{"compound": "amorphous In-Ga-O with In:Ga = 1:2", "system": "O atom (bonded to 3 In and 1 Ga; 3.87 Å from the defect) at an O vacancy holding one H (charge +1; as H on metal; the missing O was bonded to 1 In and 3 Ga; nearest metals Ga at 2.1 Å, Ga at 2.1 Å, In at 2.2 Å, Ga at 2.4 Å and Ga at 3.2 Å)", "method": "HSE06 on r2SCAN geometries", "remark": "such values missed their lab check; a learned potential made the glass", "quadrupole coupling C_Q of ¹⁷O [MHz]": 1.97}
{"compound": "amorphous In-Zn oxide (In:Zn = 1:3)", "system": "H atom (neighbours Zn at 1.71 Å (which has 3 O), In at 1.80 Å (5 O); nearest O at 2.51 and 2.54 Å; H at 2.09 Å) at an O vacancy holding two H (charge 0; as two H on metals; the missing O was bonded to 3 In and 1 Zn; nearest metals In at 2.1 Å, Zn at 2.1 Å, In at 2.2 Å, In at 2.6 Å and Zn at 2.9 Å)", "method": "HSE06 on r2SCAN geometries", "remark": "such values missed their lab check, which had only other elements; a learned potential made the glass", "quadrupole coupling C_Q of ²H [MHz]": 0.073, "field-gradient asymmetry η": 0.25}
{"compound": "polar o-Hf0.25Zr0.75O2 with 3.12% of the cations replaced by Ge", "system": "no applied stress, random alloy modelled by one Zr24Hf7GeO64 SQS, single-domain, axis convention: 1 the longest axis, 3 parallel to P on the fluorite-referenced branch", "method": "r2SCAN+rVV10", "remark": "not checked against measurements", "piezoelectric constant d33 [pm/V]": -2.5, "piezoelectric constant d31 [pm/V]": -3.7, "piezoelectric constant d32 [pm/V]": -2.7, "piezoelectric constant d15 [pm/V]": -3.8, "piezoelectric constant d24 [pm/V]": 9.1, "piezoelectric constant d33,f of a clamped film (along c) [pm/V]": -4.37}
{"compound": "the gas-phase reaction As(OiPr)3 + NH3 → As(NH2)(OiPr)2 + iPrOH", "method": "PBE0-D3(BJ)", "magnitude of the transition state's imaginary frequency [cm-1]": 600, "N-H distance in the transition state (breaking bond) [Å]": 1.145, "As-O distance in the transition state (breaking bond) [Å]": 2.200, "O-H distance in the transition state (forming bond) [Å]": 1.368, "As-N distance in the transition state (forming bond) [Å]": 1.964}
{"compound": "hydroxylated wurtzite ZnO(0001), with 5.6 bridging OH per nm²", "system": "reaction aniline → NHPh* + H* (by N-H scission), 1.08 nm² cell", "method": "r2SCAN+rVV10", "remark": "the polar slab has an unscreened field", "H-O distance at the transition state (a bond that the reaction forms) [Å]": 1.20, "N-Zn distance at the transition state (a bond that the reaction forms) [Å]": 2.09, "N-H distance at the transition state (a bond that the reaction breaks) [Å]": 1.30, "lower bound on the transition state's imaginary frequency [cm-1]": 619}
{"compound": "amorphous phase of InGaZnO4 (3 K/ps quench)", "system": "O atom (bonded to 2 In, 1 Ga and 1 Zn; 3.62 Å from the defect) at interstitial H (charge +1; as a hydroxyl; nearest metals Zn at 2.5 Å, In at 2.6 Å, Ga at 2.9 Å, Zn at 2.9 Å and Zn at 3.1 Å)", "method": "LAK on r2SCAN geometries", "remark": "such values missed their lab check; a learned potential made the glass; includes a lasting rearrangement of the glass", "quadrupole coupling C_Q of ¹⁷O [MHz]": 2.37}
{"compound": "diamond cubic Si", "space_group": "Fd-3m", "system": "Sb on Si's site, charge +1, no free-carrier scattering", "method": "HSE06 (partly with r2SCAN force constants) + T-matrix and Boltzmann transport", "remark": "the same calculation in r2SCAN missed its lab check on dopants that give free carriers", "threshold defect concentration (lowering the lattice thermal conductivity at 300 K by 10%) [cm⁻³]": 3.2e+18, "threshold defect concentration (lowering the lattice thermal conductivity at 300 K by 50%) [cm⁻³]": 7.6e+19}
{"compound": "aqueous equilibrium [Ge(C4H4O6)(OH)3(H2O)]⁻ ⇌ [Ge(C4H3O6)(OH)3]²⁻ + H2O + H⁺", "system": "ligand, in any protonation state: L-tartrate", "method": "LC-ωPBE-D3(BJ)/SMD//B3LYP-D4 with no outer waters and a literature proton hydration energy", "remark": "the same calculation in ωB97M-V/SMD missed its lab check; the method's mean absolute error on like measurements is 4.1 log units", "pKa at 25 °C": 1.1}
{"compound": "α-cristobalite SiO2(101) with 4.9 single silanols per nm²", "system": "reaction O-H* + NiCp2 → O-Ni(C5H5)* + CpH (first ligand exchange), 1.63 nm² cell", "method": "RPBE//r2SCAN+rVV10", "remark": "not checked against measurements", "adsorption energy before reaction (negative if bound) [eV]": 0.17, "reaction energy (from the separated reactants to the separated products) [eV]": 0.69, "reaction energy (from the separated reactants to the separated products, at the best site found) [eV]": 0.49}
{"compound": "Al2O3", "system": "recoiling Al atom, corundum structure, bonded to 6 O, 190-atom cell at 0 K, kicked along [1 -0.12 -0.88 -0.05], 38° from pointing at a bonded neighbour, on a line that passes 0.8 Å from the Al atom 2.7 Å ahead", "method": "r2SCAN molecular dynamics", "remark": "this method missed its lab check in oxides; from the kinematics of one head-on collision with a free atom", "minimum H ion energy to give the threshold recoil (for any lasting damage) [eV]": 558, "minimum He ion energy to give the threshold recoil (for any lasting damage) [eV]": 172, "minimum B ion energy to give the threshold recoil (for any lasting damage) [eV]": 94.9, "minimum F ion energy to give the threshold recoil (for any lasting damage) [eV]": 79.9, "minimum Ar ion energy to give the threshold recoil (for any lasting damage) [eV]": 80.5, "minimum As ion energy to give the threshold recoil (for any lasting damage) [eV]": 99.5}
{"compound": "amorphous HfO2 with 6.7 OH per nm²", "system": "reaction O-H* + HfCp2Me2 → O-Hf(C5H5)2Me* + CH4 (HfCp2Me2 = bis(cyclopentadienyl)dimethylhafnium) at a full inhibitor layer of trimethoxy(propyl)silane (bound by Si(nPr)(OMe)3 + H* → SiC5H13O2* + CH4O; 2.5 per nm²), less one molecule per cell,, 1.19 nm² cell, gas at 10 Pa", "method": "transition-state theory on HSE06-D3(BJ)//r2SCAN+rVV10", "remark": "not checked against measurements; one patch of a glass that a learned potential made; with estimated vibrations", "log10 of the net rate per site in s⁻¹, ignoring competing reactions (150 °C)": -7.3, "log10 of the net rate per site in s⁻¹, ignoring competing reactions (250 °C)": -6.4, "log10 of the net rate per site in s⁻¹, ignoring competing reactions (350 °C)": -5.7}
{"compound": "amorphous In-Ga-O with In:Ga = 1:1", "system": "In atom (bonded to 6 O at 2.03 to 2.41 Å), defect-free, melt-quenched sample 4", "method": "r2SCAN with semicore states", "remark": "such values missed their lab check, which had only other elements; a learned potential made the glass", "quadrupole coupling C_Q of ¹¹⁵In [MHz]": -410}
{"compound": "GaN constrained to the flat-layered hexagonal structure with Sc (33.3% of total cations) progressively filling consecutive cation layers stacked along [0001]", "system": "fully relaxed Ga32Sc16N48 supercell", "method": "r2SCAN+rVV10", "volume per cation site [Å³]": 23.39, "c/a ratio": 1.276}
{"compound": "Heusler ScCu2Ga", "space_group": "Fm-3m", "system": "r2SCAN structure", "method": "LAK", "mean Fermi velocity [×10⁵ m/s]": 6.79}
{"compound": "dissociation of gaseous WHF3⁺ into WF3 and H⁺", "method": "ωB97M-V//ωB97X-D3(BJ)", "remark": "not checked against measurements; a ground state's spin is unsure", "dissociation energy at 0 K [eV]": 7.69}
{"compound": "loss of one H atom from adsorbed SiH3Cl to the surface, forming SiH2Cl* and H*, on Si-terminated Mo3Si(110)", "method": "optB88-vdW//rev-vdW-DF2", "remark": "not checked against measurements", "reaction energy (each species adsorbed separately) [eV]": 0.27}
{"compound": "In", "space_group": "I4/mmm, tetragonal", "system": "body-centred tetragonal structure, in tension along [100], other stresses relaxed", "method": "r²SCAN", "remark": "in r2SCAN the structure is unstable, or nearly so, even before it's strained; past the peak, where the crystal may have given way", "transverse strain (perpendicular to the load and to [010], at 2.8% tensile strain) [%]": -3.7}
{"compound": "reaction Ir(cod)(Cp)* + H* → Ir(cod)* + CpH* on Ir(111)", "system": "cod: 1,5-cyclooctadiene", "method": "RPBE//rev-vdW-DF2", "remark": "this method puts whole depositions too far uphill", "reaction energy (each species adsorbed separately) [eV]": -1.95}
{"compound": "RuCl2(CO)3(a) + Si(CH3)3(a) → RuCl(CO)3(a) + SiCl(CH3)3(a) on a Ru(0001) surface", "method": "harmonic transition-state theory on RPBE//rev-vdW-DF2", "remark": "an earlier saddle may be higher", "log10 of the forward rate constant in s⁻¹ (200 °C, per site at unit coverages)": -4.6, "log10 of the forward rate constant in s⁻¹ (300 °C, per site at unit coverages)": -1.6, "log10 of the forward rate constant in s⁻¹ (400 °C, per site at unit coverages)": 0.4, "log10 of the backward rate constant in s⁻¹ (300 °C, per site at unit coverages)": -2.3}
{"compound": "second transition state in the aqueous cleavage of the Si-O bond of Si(OH)F2-OH by water", "system": "3 further explicit waters, in pure water, associative path; at this point: Si-O breaks and 2 H transfers", "method": "ωB97M-V/SMD//B3LYP-D4", "Si-O Wiberg bond order (bond to the leaving group)": 0.52, "intrinsic atomic orbital charge on the central Si [e]": 1.97, "intrinsic atomic orbital charge on the leaving O [e]": -0.86}
{"compound": "SiCl3CH3_ad → SiCl2CH3_ad + Cl_ad on RhSi(011) (MnP-type, Si-terminated, axes b < a < c)", "method": "optB88-vdW//rev-vdW-DF2", "remark": "not checked against measurements", "reaction energy (each species adsorbed separately) [eV]": -1.02}
{"compound": "amorphous In-Ga-Zn-O (In:Ga:Zn = 3:1:2)", "system": "O atom (bonded to 2 In, 1 Ga and 1 Zn at 1.95 to 2.43 Å), defect-free, melt-quenched sample 2", "method": "HSE06 on r2SCAN geometries", "remark": "such values missed their lab check; a learned potential made the glass", "quadrupole coupling C_Q of ¹⁷O [MHz]": 2.78}
{"compound": "LaF3(0001)", "system": "ligand transfer F* + Hhfac → hfac* + HF, which hands hfac to a top La atom (originally bonded to 9 F), 1.33 nm² supercell", "method": "RPBE//r2SCAN+rVV10", "remark": "r2SCAN+rVV10 missed its lab check on barriers; the barrier may be largely the molecule's release from another site; the saddle may be that of another motion", "activation barrier (from the adsorbed state) [eV]": 0.68, "transition-state energy (relative to the separated reactants) [eV]": 1.10, "reverse barrier (from the adsorbed products) [eV]": 0.04}
{"compound": "bimolecular gas-phase exchange Nb(CH3)3Cl2 + AlH3 → NbH(CH3)3Cl + AlH2Cl", "method": "CCSD(T)//ωB97X-D3(BJ)", "remark": "not checked against measurements", "reaction enthalpy at 298 K [kJ/mol]": 3.5}